gas-phase reaction ZnMe(OSiMe3) → ZnMe + OSiMe3 / CCSD(T)//PBE0-D3(BJ) (remark: not checked against measurements) / bond dissociation enthalpy, ΔH_298: 470.9 kJ mol⁻¹